Relaxed structures from a DFT study of Mn at the coincidence interface of Ru(0001) with N-terminated WC-type TaN(0001)

They can include metastable forms and reference structures, such as a clean host or a free molecule. Learned potentials proposed many of the starting structures, and made any amorphous part.

A slab (MnN52Ru95Ta39, net moment 2.6 μB), relaxed in r2SCAN with the first 42 atoms held:
187
Lattice="10.8172 0 0 -5.4086 9.368 0 0 0 33.39" pbc="T T F"
Ta 4.583 0.255 13.347
Ta -0.413 1.661 13.347
Ta 8.302 3.828 13.335
Ta 3.303 5.285 13.347
Ta 6.23 6.021 13.335
Ta -1.652 6.719 13.335
Ta 7.492 0.954 13.354
Ta 2.491 2.4 13.387
Ta 5.381 3.136 13.359
Ta 0.409 4.535 13.359
Ta 1.243 7.454 13.354
Ta 4.147 8.16 13.354
Ta -3.725 8.898 13.359
N -2.918 5.523 14.436
N 7.064 2.662 14.49
N -0.89 3.343 14.483
N 4.998 4.857 14.483
N -0.022 6.229 14.49
N 5.84 7.677 14.49
N -2.044 8.369 14.483
N 9.161 0.468 14.593
N 1.214 1.15 14.598
N 4.213 1.919 14.598
N 2.047 4.132 14.598
N 2.891 6.958 14.593
N 0.83 9.143 14.593
Ru 2.39 0.808 16.337
Ru 5.179 0.779 16.27
Ru 7.926 0.835 16.33
Ru -0.256 0.883 16.27
Ru 3.921 3.108 16.337
Ru 1.163 3.284 16.337
Ru 2.551 5.538 16.27
Ru 3.827 7.844 16.33
Ru 1.129 7.889 16.33
Ru 6.608 3.131 16.376
Ru -1.511 3.24 16.385
Ru 5.219 5.446 16.385
Ru -2.918 5.523 16.42
Ru -0.2 5.601 16.376
Ru -4.344 7.837 16.376
Ru -1.644 7.882 16.385
N 9.145 0.488 6.511
N 1.241 1.208 6.515
N 4.154 1.928 6.515
N 7.064 2.648 6.507
N -0.841 3.37 6.507
N 2.074 4.09 6.515
N 4.987 4.812 6.507
N -2.919 5.531 6.499
N -0.006 6.25 6.507
N 2.907 6.973 6.511
N 5.818 7.695 6.507
N -2.087 8.412 6.507
N 0.825 9.133 6.511
Ta 4.567 0.24 7.512
Ta 7.479 0.962 7.509
Ta -0.422 1.685 7.512
Ta 2.49 2.402 7.523
Ta 5.399 3.123 7.512
Ta 8.312 3.844 7.501
Ta 0.411 4.561 7.512
Ta 3.324 5.283 7.512
Ta 6.235 6.008 7.501
Ta -1.67 6.725 7.501
Ta 1.243 7.444 7.509
Ta 4.155 8.17 7.509
Ta -3.749 8.891 7.512
N 9.148 0.476 9.092
N 1.248 1.2 9.1
N 4.152 1.922 9.1
N 7.063 2.636 9.089
N -0.834 3.356 9.09
N 2.074 4.076 9.1
N 4.981 4.8 9.09
N -2.918 5.522 9.081
N 0 6.241 9.089
N 2.905 6.964 9.092
N 5.819 7.689 9.089
N -2.083 8.41 9.09
N 0.828 9.126 9.092
Ta 4.573 0.242 10.469
Ta 7.484 0.958 10.468
Ta -0.419 1.676 10.469
Ta 2.491 2.4 10.486
Ta 5.4 3.123 10.469
Ta 8.315 3.838 10.456
Ta 0.411 4.558 10.469
Ta 3.319 5.282 10.469
Ta 6.233 6.005 10.456
Ta -1.667 6.724 10.456
Ta 1.242 7.445 10.468
Ta 4.155 8.164 10.468
Ta -3.746 8.887 10.469
N -2.918 5.523 11.846
N 9.152 0.469 11.89
N 1.253 1.196 11.896
N 4.152 1.93 11.896
N 7.067 2.638 11.869
N -0.836 3.344 11.866
N 2.068 4.074 11.896
N 4.972 4.809 11.866
N -0.003 6.245 11.869
N 2.897 6.965 11.89
N 5.817 7.686 11.869
N -2.072 8.415 11.866
N 0.832 9.134 11.89
Ru 1.138 1.635 18.402
Ru 3.831 1.611 18.402
Ru 6.53 1.604 18.41
Ru 9.248 1.62 18.405
Ru -0.2 3.96 18.439
Ru 2.505 3.956 18.403
Ru 5.186 3.954 18.438
Ru 1.162 6.294 18.413
Ru 3.848 6.306 18.407
Ru -0.211 8.642 18.406
Ru 2.491 8.647 18.391
Ru -2.921 8.659 18.439
Ru 5.191 8.67 18.411
Ru 7.893 3.961 18.46
Ru -1.56 6.298 18.451
Ru 6.549 6.309 18.451
Ru -0.213 0.847 20.54
Ru 5.19 0.831 20.54
Ru 7.899 0.841 20.54
Ru 2.503 5.519 20.543
Ru 1.141 7.861 20.531
Ru 3.847 7.866 20.531
Ru 2.485 0.842 20.565
Ru -1.564 3.186 20.556
Ru 1.149 3.187 20.564
Ru 3.845 3.172 20.563
Ru 6.553 3.175 20.558
Ru -2.914 5.522 20.571
Ru -0.208 5.528 20.57
Ru 5.203 5.52 20.57
Ru -4.275 7.865 20.557
Ru -1.567 7.862 20.556
Ru 1.138 1.621 22.711
Ru 3.849 1.621 22.71
Ru 6.55 1.617 22.702
Ru 9.253 1.617 22.7
Ru -0.21 3.963 22.702
Ru 2.493 3.965 22.708
Ru 5.197 3.962 22.702
Ru 7.902 3.961 22.723
Ru -1.561 6.306 22.707
Ru 1.142 6.306 22.71
Ru 3.845 6.306 22.707
Ru 6.548 6.306 22.707
Ru -2.916 8.646 22.705
Ru -0.207 8.648 22.7
Ru 2.493 8.649 22.697
Ru 5.194 8.647 22.702
Ru -0.211 0.835 24.832
Ru 2.492 0.84 24.832
Ru 5.194 0.834 24.832
Ru 7.901 0.844 24.841
Ru -1.575 3.189 24.824
Ru 1.147 3.182 24.837
Ru 3.839 3.18 24.837
Ru 6.562 3.187 24.825
Ru -2.915 5.507 24.829
Ru -0.215 5.521 24.846
Ru 2.493 5.526 24.835
Ru 5.201 5.52 24.846
Ru -4.272 7.873 24.835
Ru -1.56 7.872 24.835
Ru 1.144 7.866 24.835
Ru 3.842 7.865 24.835
Ru 1.138 1.625 26.88
Ru 3.849 1.623 26.881
Ru 6.528 1.59 26.882
Ru 9.279 1.589 26.882
Ru -0.17 3.957 26.882
Ru 2.495 3.965 26.886
Ru 5.159 3.955 26.883
Ru -1.547 6.343 26.881
Ru 1.138 6.305 26.889
Ru 3.85 6.302 26.888
Ru 6.537 6.341 26.881
Ru -2.916 8.644 26.876
Ru -0.205 8.646 26.883
Ru 5.193 8.645 26.883
Ru 2.494 8.653 26.886
Mn 7.903 3.963 27.085

A slab (MnN52Ru95Ta39, net moment 1.6 μB), relaxed in r2SCAN with the first 42 atoms held:
187
Lattice="10.8172 0 0 -5.4086 9.368 0 0 0 33.39" pbc="T T F"
Ta 4.583 0.255 13.347
Ta -0.413 1.661 13.347
Ta 8.302 3.828 13.335
Ta 3.303 5.285 13.347
Ta 6.23 6.021 13.335
Ta -1.652 6.719 13.335
Ta 7.492 0.954 13.354
Ta 2.491 2.4 13.387
Ta 5.381 3.136 13.359
Ta 0.409 4.535 13.359
Ta 1.243 7.454 13.354
Ta 4.147 8.16 13.354
Ta -3.725 8.898 13.359
N -2.918 5.523 14.436
N 7.064 2.662 14.49
N -0.89 3.343 14.483
N 4.998 4.857 14.483
N -0.022 6.229 14.49
N 5.84 7.677 14.49
N -2.044 8.369 14.483
N 9.161 0.468 14.593
N 1.214 1.15 14.598
N 4.213 1.919 14.598
N 2.047 4.132 14.598
N 2.891 6.958 14.593
N 0.83 9.143 14.593
Ru 2.39 0.808 16.337
Ru 5.179 0.779 16.27
Ru 7.926 0.835 16.33
Ru -0.256 0.883 16.27
Ru 3.921 3.108 16.337
Ru 1.163 3.284 16.337
Ru 2.551 5.538 16.27
Ru 3.827 7.844 16.33
Ru 1.129 7.889 16.33
Ru 6.608 3.131 16.376
Ru -1.511 3.24 16.385
Ru 5.219 5.446 16.385
Ru -2.918 5.523 16.42
Ru -0.2 5.601 16.376
Ru -4.344 7.837 16.376
Ru -1.644 7.882 16.385
N 9.145 0.488 6.51
N 1.241 1.208 6.515
N 4.154 1.928 6.515
N 7.065 2.648 6.507
N -0.841 3.37 6.507
N 2.074 4.09 6.515
N 4.987 4.812 6.507
N -2.919 5.531 6.499
N -0.006 6.25 6.507
N 2.907 6.972 6.51
N 5.818 7.695 6.507
N -2.087 8.412 6.507
N 0.825 9.133 6.51
Ta 4.567 0.24 7.512
Ta 7.479 0.961 7.509
Ta -0.422 1.685 7.511
Ta 2.49 2.402 7.523
Ta 5.399 3.123 7.512
Ta 8.312 3.844 7.501
Ta 0.411 4.561 7.512
Ta 3.324 5.283 7.512
Ta 6.235 6.007 7.501
Ta -1.67 6.725 7.501
Ta 1.243 7.444 7.509
Ta 4.155 8.17 7.509
Ta -3.749 8.891 7.512
N 9.148 0.476 9.092
N 1.248 1.2 9.099
N 4.152 1.922 9.099
N 7.063 2.636 9.089
N -0.834 3.355 9.09
N 2.074 4.076 9.1
N 4.981 4.8 9.09
N -2.918 5.522 9.081
N 0 6.24 9.089
N 2.905 6.964 9.092
N 5.819 7.689 9.089
N -2.083 8.41 9.09
N 0.828 9.126 9.092
Ta 4.573 0.242 10.469
Ta 7.484 0.958 10.468
Ta -0.419 1.676 10.469
Ta 2.491 2.4 10.486
Ta 5.4 3.123 10.469
Ta 8.315 3.838 10.456
Ta 0.411 4.558 10.469
Ta 3.319 5.282 10.469
Ta 6.233 6.005 10.456
Ta -1.667 6.724 10.456
Ta 1.243 7.445 10.468
Ta 4.155 8.164 10.467
Ta -3.746 8.887 10.469
N -2.918 5.523 11.846
N 9.152 0.469 11.89
N 1.253 1.196 11.896
N 4.152 1.93 11.896
N 7.067 2.638 11.869
N -0.836 3.344 11.866
N 2.067 4.074 11.896
N 4.972 4.809 11.866
N -0.003 6.244 11.869
N 2.897 6.965 11.89
N 5.817 7.686 11.869
N -2.072 8.415 11.866
N 0.832 9.134 11.89
Ru 1.137 1.635 18.408
Ru 3.83 1.613 18.405
Ru 6.527 1.605 18.416
Ru 9.247 1.62 18.407
Ru -0.201 3.958 18.438
Ru 2.506 3.954 18.405
Ru 5.183 3.953 18.441
Ru 1.161 6.295 18.41
Ru 3.846 6.307 18.41
Ru -0.213 8.642 18.405
Ru 2.49 8.646 18.39
Ru -2.922 8.659 18.438
Ru 5.191 8.671 18.411
Ru 7.893 3.96 18.451
Ru -1.562 6.298 18.452
Ru 6.549 6.31 18.451
Ru -0.216 0.848 20.543
Ru 5.187 0.83 20.541
Ru 7.896 0.84 20.531
Ru 2.499 5.519 20.54
Ru 1.138 7.86 20.529
Ru 3.846 7.866 20.531
Ru 2.483 0.84 20.563
Ru -1.566 3.186 20.557
Ru 1.145 3.187 20.564
Ru 3.844 3.171 20.581
Ru 6.552 3.176 20.558
Ru -2.918 5.523 20.571
Ru -0.211 5.527 20.558
Ru 5.201 5.521 20.557
Ru -4.276 7.864 20.558
Ru -1.57 7.861 20.556
Ru 1.139 1.621 22.711
Ru 3.842 1.622 22.702
Ru 6.544 1.618 22.705
Ru 9.249 1.616 22.702
Ru -0.213 3.962 22.706
Ru 2.493 3.961 22.701
Ru 5.191 3.961 22.693
Ru 7.897 3.96 22.71
Ru -1.565 6.305 22.711
Ru 1.139 6.307 22.705
Ru 3.839 6.304 22.702
Ru 6.544 6.305 22.71
Ru -2.918 8.647 22.706
Ru -0.211 8.647 22.703
Ru 2.489 8.645 22.692
Ru 5.191 8.647 22.705
Ru -0.215 0.84 24.832
Ru 2.483 0.84 24.84
Ru 5.197 0.839 24.835
Ru 7.895 0.838 24.832
Ru -1.567 3.181 24.84
Ru 1.135 3.177 24.84
Ru 6.544 3.176 24.838
Ru -2.92 5.524 24.843
Ru -0.215 5.524 24.841
Ru 2.491 5.527 24.834
Ru 5.187 5.525 24.837
Ru -4.273 7.866 24.841
Ru -1.568 7.866 24.84
Ru 1.137 7.866 24.837
Ru 3.839 7.863 24.832
Mn 3.838 3.18 24.855
Ru 1.13 1.616 26.878
Ru 3.841 1.631 26.878
Ru 6.553 1.614 26.874
Ru 9.251 1.61 26.883
Ru -0.212 3.963 26.884
Ru 2.499 3.957 26.878
Ru 5.185 3.956 26.875
Ru 7.897 3.961 26.882
Ru -1.566 6.305 26.886
Ru 1.139 6.306 26.884
Ru 3.839 6.313 26.875
Ru 6.544 6.302 26.882
Ru -2.92 8.649 26.884
Ru -0.216 8.648 26.884
Ru 2.496 8.65 26.881
Ru 5.183 8.651 26.883
